First-principles data

RbGaGeSe3 (space group #63) | r2SCAN+rVV10 | energy separation between the two highest valence bands 0.78 eV
Ba2GeF8 (space group #12) | DFT-r2SCAN | energy separation between the two highest valence bands 0.00 eV